Computed values

Q: What does r2SCAN+D3(BJ) give for a 2D slab of BiSb$_3$Se$_6$ (space group Cm, monoclinic) (1-layer slab)?
A: The electron affinity χ is 4.84 eV.

Q: What does HSE06 give for the (11-20) surface of GaAlAsSb (space group P3m1) (6.3 Å film)?
A: The electron affinity χ is 4.37 eV.

Q: What does optB88-vdW give for a (0001) slab of Al$_2$O$_3$ (about 9 Å thick, with scandium in place of the outermost aluminum)?
A: The electron affinity χ is 0.67 eV.

Q: What does r²SCAN give for the (11$\bar{2}$0) face of MgTe$_2$Zn (space group R3m, rhombohedral) (thickness t = 6.6 Å)?
A: The electron affinity χ is 3.40 eV.

Experimentally, InP (zincblende, F-43m) has an electron affinity of 4.35 eV (300 K).
Q: What does HSE06@PBE give for the (10-10) surface of wurtzite InP (space group P63mc) (14.6 Å film)?
A: The electron affinity χ is 4.10 eV.

Q: What does RPBE give for the (11$\bar{2}$0) face of AlB$_2$GaN$_4$ (space group P3m1, trigonal) (thickness t = 4.3 Å)?
A: The electron affinity χ is 3.25 eV.

Q: What does HSE06@PBE give for the (11$\bar{2}$0) face of beta-NaS (space group P6$_3$/mmc, hexagonal) (thickness t = 11.2 Å)?
A: The electron affinity χ is 2.50 eV.

As measured, SnO2 (P42/mnm) has an electron affinity of 4.3 eV.
Task: estimate the HSEsol result for the (100) surface of rutile SnO2 (space group P42/mnm) (9.5 Å film).
Answer: electron affinity χ 6.28 eV

Measurements on O2Zr (phase not stated) find an electron affinity of 2.07 eV.
Q: What does HSE06 give for the (100) face of rutile-type O$_2$Zr (thickness t = 9.7 Å)?
A: The electron affinity χ is 3.00 eV.

Q: What does HSE06@PBE give for the (001) surface of K2MgH2F2 (space group I4/mmm) (6.6 Å film)?
A: The electron affinity χ is 0.73 eV.

Task: estimate the PBEsol result for the (110) face of PbSe$_5$Sn$_4$ (space group I4/mmm, tetragonal) (thickness t = 9.0 Å).
Answer: electron affinity χ 3.90 eV

In experiments on CdS (P63mc), the electron affinity is 4.5 eV (n-type).
Q: What does PBE give for the (11$\bar{2}$0) face of wurtzite CdS (space group P6$_3$mc, hexagonal) (thickness t = 6.3 Å)?
A: The electron affinity χ is 4.11 eV.

Q: What does PBE+D4 give for a (11$\bar{2}$0) slab of InLiS$_2$ (about 8 Å thick, orientation given in the ordered crystal's axes, with tellurium in place of the outermost sulfur)?
A: The electron affinity χ is 4.04 eV.

Q: What does rev-vdW-DF2 give for a (001) slab of O$_2$Si (about 9 Å thick, with tellurium in place of the outermost oxygen)?
A: The electron affinity χ is 4.26 eV.

Task: estimate the LDA result for a sheet of ScFeCl6 (space group R3) (1 layer).
Answer: electron affinity χ 6.77 eV

As measured, Gd2O3 (Ia-3) has an electron affinity of 2.5 eV.
Task: estimate the PBE result for the (0001) face of hexagonal Gd$_2$O$_3$ (space group P$\bar{3}$m1, trigonal) (thickness t = 11.9 Å).
Answer: electron affinity χ 2.92 eV